Calculated properties

monoclinic ZrO2 (space group P21/c), La on Zr's site next to La on Zr's site, charge -1, spin 1/2, about C1 symmetry, nucleus: O with 3 Zr at 2.05 to 2.18 Å, 2.84 Å from the atom with the most spin by HSE06 (remark: this charge is never the stable one) => isotropic ¹⁷O hyperfine coupling a -5.89 MHz, axial ¹⁷O hyperfine coupling b (A∥ = a + 2b) -4.93 MHz, quadrupole coupling eQVzz/h of ¹⁷O 1.25 MHz, field-gradient asymmetry η 0.79, net spin on the atom (in its Voronoi cell) 0.027 electrons, net s spin on the atom (in its PAW sphere) 0.001 electrons
polar orthorhombic HfO₂ (space group Pca2₁, no. 29), C-C pair (C_O–C_O), charge +1, spin 1/2, on the O site with 4 Hf at a mean 2.18 Å and the O site with 4 Hf at a mean 2.18 Å, about C1 symmetry, nucleus: O with 3 Hf at 2.05 to 2.12 Å, 2.7 Å from the atom with the most spin by r2SCAN on HSE06 geometries (remark: the electron may be partly the host's own; in a test radical the isotropic part was over 25% off the all-electron value) => isotropic ¹⁷O hyperfine coupling a -10.7 MHz, axial ¹⁷O hyperfine coupling b (A∥ = a + 2b) -4.14 MHz
monoclinic Ga₂O₃, Zr-Fe pair (Zr_Ga–Fe_Ga), charge +1, spin 5/2, on the Ga site with 6 O at a mean 2.00 Å and the Ga site with 6 O at a mean 2.00 Å, about C1 symmetry, nucleus: O with 2 Ga at 1.84 Å and 1 Fe at 1.96 Å, 1.96 Å from the atom with the most spin by DD-PBE0 on HSE06 geometries => isotropic ¹⁷O hyperfine coupling a -15.6 MHz, axial ¹⁷O hyperfine coupling b (A∥ = a + 2b) -1.85 MHz, quadrupole coupling eQVzz/h of ¹⁷O 6.00 MHz, net spin on the atom (in its Voronoi cell) 0.110 electrons
zircon-type ZrSiO₄, H interstitial, charge 0, spin 1/2, about C1 symmetry, nucleus: O with 1 Si at 1.61 Å and 2 Zr at 2.19 Å, 2.19 Å from the atom with the most spin by r2SCAN on HSE06 geometries (remark: this charge is never the stable one; in a test radical the isotropic part was over 25% off the all-electron value) => isotropic ¹⁷O hyperfine coupling a 1.09 MHz, axial ¹⁷O hyperfine coupling b (A∥ = a + 2b) -1.47 MHz
ordered Hf₀.₅Zr₀.₅O₂ (space group Pc, no. 7), vacancy-W pair (v_O–W_Hf), polar orthorhombic phase, Hf and Zr in alternate (001) planes, charge 0, spin 1, on the O site with 2 Hf and 2 Zr at a mean 2.19 Å, about C1 symmetry, nucleus: O with 1 Hf at 2.14 Å, 2 Zr at 2.15 to 2.21 Å and 1 W at 2.17 Å, 2.17 Å from the atom with the most spin by PBEsol on HSE06 geometries => isotropic ¹⁷O hyperfine coupling a 2.73 MHz, axial ¹⁷O hyperfine coupling b (A∥ = a + 2b) 1.57 MHz, quadrupole coupling eQVzz/h of ¹⁷O -2.93 MHz, net spin on the atom (in its Voronoi cell) 0.061 electrons
α-quartz SiO₂ (space group P3₂21, no. 154), S-As pair (S_O–As_Si), charge 0, spin 1/2, about C1 symmetry, nucleus: O with 1 Si at 1.62 Å and 1 As at 1.75 Å, 3.03 Å from the atom with the most spin by HSE06 => isotropic ¹⁷O hyperfine coupling a -17.6 MHz, axial ¹⁷O hyperfine coupling b (A∥ = a + 2b) -2.37 MHz, quadrupole coupling eQVzz/h of ¹⁷O -7.77 MHz, field-gradient asymmetry η 0.35, net spin on the atom (in its Voronoi cell) 0.010 electrons, net s spin on the atom (in its PAW sphere) 0.002 electrons
α-Al2O3 (space group R-3c), C on O's site next to F on O's site, charge 0, spin 1/2, about C1 symmetry, nucleus: O with 4 Al at 1.88 to 1.98 Å, 2.66 Å from the atom with the most spin by HSE06 => isotropic ¹⁷O hyperfine coupling a -34.8 MHz, axial ¹⁷O hyperfine coupling b (A∥ = a + 2b) -6.43 MHz, quadrupole coupling eQVzz/h of ¹⁷O 2.54 MHz, field-gradient asymmetry η 0.37, net spin on the atom (in its Voronoi cell) 0.044 electrons, net s spin on the atom (in its PAW sphere) 0.004 electrons
cubic Y2O3 (space group Ia-3), N on O's site next to a vacancy of O, charge 0, spin 1/2, about C1 symmetry, nucleus: O with 4 Y at 2.23 to 2.30 Å, 2.23 Å from the atom with the most spin by HSE06 => isotropic ¹⁷O hyperfine coupling a -7.79 MHz, axial ¹⁷O hyperfine coupling b (A∥ = a + 2b) -1.57 MHz, quadrupole coupling eQVzz/h of ¹⁷O -0.79 MHz, field-gradient asymmetry η 0.46, net spin on the atom (in its Voronoi cell) 0.010 electrons, net s spin on the atom (in its PAW sphere) 0.001 electrons
argutite (GeO₂), Cd-for-Ge substitution, charge 0, spin 1, about D2h symmetry, nucleus: O with 2 Ge at 1.84 Å and 1 Cd at 2.04 Å, 2.04 Å from the atom with the most spin, mean of 2 alike by DD-PBE0 on HSE06 geometries => isotropic ¹⁷O hyperfine coupling a -31.5 MHz, axial ¹⁷O hyperfine coupling b (A∥ = a + 2b) -17.8 MHz, quadrupole coupling eQVzz/h of ¹⁷O 9.08 MHz, net spin on the atom (in its Voronoi cell) 0.202 electrons
rutile TiO2 (space group P42/mnm), Ir on Ti's site, charge 0, spin 1/2, about C2h symmetry, nucleus: O with 3 Ti at 1.94 to 1.98 Å, 4.57 Å from the atom with the most spin, mean of 4 alike by DD-PBE0 on HSE06 geometries => isotropic ¹⁷O hyperfine coupling a -0.18 MHz, axial ¹⁷O hyperfine coupling b (A∥ = a + 2b) -0.53 MHz, quadrupole coupling eQVzz/h of ¹⁷O 1.42 MHz, net spin on the atom (in its Voronoi cell) 0.003 electrons
rutile SnO₂, Re-for-Sn substitution, charge +2, spin 1/2, about D2h symmetry, nucleus: O with 3 Sn at 2.05 to 2.10 Å, 3.78 Å from the atom with the most spin, mean of 4 alike by PBEsol on HSE06 geometries => isotropic ¹⁷O hyperfine coupling a -14.2 MHz, axial ¹⁷O hyperfine coupling b (A∥ = a + 2b) -2.34 MHz, quadrupole coupling eQVzz/h of ¹⁷O 6.76 MHz, net spin on the atom (in its Voronoi cell) 0.015 electrons
MgO (space group Fm-3m), Cu on Mg's site, charge 0, spin 1/2, about D4h symmetry, nucleus: O with 1 Cu at 2.03 Å and 5 Mg at 2.11 to 2.17 Å, 2.03 Å from the atom with the most spin, mean of 2 alike by PBEsol on HSE06 geometries => isotropic ¹⁷O hyperfine coupling a -36.3 MHz, axial ¹⁷O hyperfine coupling b (A∥ = a + 2b) -17.9 MHz, quadrupole coupling eQVzz/h of ¹⁷O -3.42 MHz, net spin on the atom (in its Voronoi cell) 0.108 electrons
bixbyite In₂O₃ (space group Ia-3, no. 206), F-Zn pair (Fᵢ–Zn_In), charge -1, spin 1/2, on the In site with 6 O at a mean 2.18 Å, about C1 symmetry, nucleus: O with 3 In at 2.11 to 2.17 Å and 1 Zn at 2.28 Å, 2.63 Å from the atom with the most spin by DD-PBE0 on HSE06 geometries => isotropic ¹⁷O hyperfine coupling a -18.7 MHz, axial ¹⁷O hyperfine coupling b (A∥ = a + 2b) -12.9 MHz, net spin on the atom (in its Voronoi cell) 0.073 electrons
hexagonal La₂O₃ (space group P-3m1, no. 164), Sn-for-La substitution, charge -2, spin 1/2, about C1 symmetry, nucleus: O with 1 Sn at 2.31 Å and 3 La at 2.31 to 2.45 Å, 2.31 Å from the atom with the most spin, mean of 2 alike by HSE06 (remark: this charge is never the stable one) => isotropic ¹⁷O hyperfine coupling a -20.8 MHz, axial ¹⁷O hyperfine coupling b (A∥ = a + 2b) -9.68 MHz, quadrupole coupling eQVzz/h of ¹⁷O -1.75 MHz, field-gradient asymmetry η 0.70, net spin on the atom (in its Voronoi cell) 0.081 electrons, net s spin on the atom (in its PAW sphere) 0.003 electrons